{"formula": "Al2AuNb", "sg": "P4/mmm", "case": "neutral vacancy on the aluminum sublattice, 32 atoms per supercell", "xc": "GGA-PBEsol", "density of states within about 0.4 eV of the Fermi energy [states/eV per atom]": 0.427}
{"formula": "In2Sc3Te6", "sg": "C2/m", "xc": "HSE06 hybrid DFT", "density of states within about 0.4 eV of the Fermi energy [states/eV per atom]": 0.221}
{"formula": "Zr4AuIn3", "sg": "P4/mmm", "xc": "r2SCAN+SOC", "density of states within about 0.4 eV of the Fermi energy [states/eV per atom]": 0.624}
{"formula": "Mg9Si5", "sg": "P63/m", "xc": "TM", "density of states within about 0.4 eV of the Fermi energy [states/eV per atom]": 0.116}
{"formula": "Ag2Sn", "sg": "C2/m", "xc": "r2SCAN+D3(BJ)-ATM", "density of states within about 0.4 eV of the Fermi energy [states/eV per atom]": 0.312}
{"formula": "FeSi2", "sg": "P4/mmm", "case": "sodium dopant on an iron site, x_Na = 5.56%", "xc": "vdW-DF-cx", "density of states within about 0.4 eV of the Fermi energy [states/eV per atom]": 0.424}
{"formula": "NbCo4Pt", "sg": "F-43m", "case": "neutral Pt vacancy, 24-atom cell", "xc": "vdW-DF2", "density of states within about 0.4 eV of the Fermi energy [states/eV per atom]": 1.446, "spin polarisation near the Fermi level [%]": -51.43, "net spin magnetisation per cell [Bohr magnetons]": 16.54, "largest single-site spin moment (m_max) [Bohr magnetons]": 1.172}
{"formula": "Hf3Nb3Sn2", "sg": "R-3", "xc": "BEEF-vdW", "density of states within about 0.4 eV of the Fermi energy [states/eV per atom]": 1.047}
{"formula": "Al8CuCoRu6", "sg": "P4/mmm", "case": "gold dopant on a cobalt site, substituted fraction x = 1/4", "xc": "HSE06 hybrid DFT", "density of states within about 0.4 eV of the Fermi energy [states/eV per atom]": 0.312}
{"formula": "Ta8CuAuGa2", "sg": "P422", "xc": "vdW-DF2", "density of states within about 0.4 eV of the Fermi energy [states/eV per atom]": 0.704}
{"formula": "Co3Ni2Si10", "sg": "I4/mmm", "case": "Zn substituting for Si (site 1 of 3), 10% Zn", "xc": "r2SCAN+rVV10", "density of states within about 0.4 eV of the Fermi energy [states/eV per atom]": 0.329}
{"formula": "Sc7As2Te2", "sg": "Imm2", "case": "neutral vacancy on the tellurium sublattice (7-fold site), 33 atoms per supercell", "xc": "r2SCAN meta-GGA", "remark": "doubtful: the average over energy may be far from the value at the Fermi level itself, and can even change the other way", "density of states within about 0.4 eV of the Fermi energy [states/eV per atom]": 0.908}
{"formula": "Ni3Pt5Fe2", "sg": "P4/mmm", "case": "iridium dopant on a platinum site (site 2 of 3), x_Ir = 10%", "xc": "r2SCAN+rVV10", "density of states within about 0.4 eV of the Fermi energy [states/eV per atom]": 0.888, "spin polarisation near the Fermi level [%]": -53.61, "net spin magnetisation per cell [Bohr magnetons]": 22.37, "largest single-site spin moment (m_max) [Bohr magnetons]": 3.287}
{"formula": "TiNbMo6", "sg": "P4/mmm", "case": "neutral Mo-on-Nb antisite, 32-atom cell", "xc": "GGA-PBEsol", "density of states within about 0.4 eV of the Fermi energy [states/eV per atom]": 0.620}
{"formula": "Co2AlSi2", "sg": "P-3m1", "case": "Li substituting for Al, 11.1% Li", "xc": "TM", "density of states within about 0.4 eV of the Fermi energy [states/eV per atom]": 0.418}
{"formula": "CoRh", "sg": "P3m1", "case": "nickel dopant on a cobalt site (site 6 of 7), x_Ni = 14.3%", "xc": "GGA-PBEsol", "density of states within about 0.4 eV of the Fermi energy [states/eV per atom]": 1.282, "spin polarisation near the Fermi level [%]": -15.12, "net spin magnetisation per cell [Bohr magnetons]": 12.69, "largest single-site spin moment (m_max) [Bohr magnetons]": 1.887}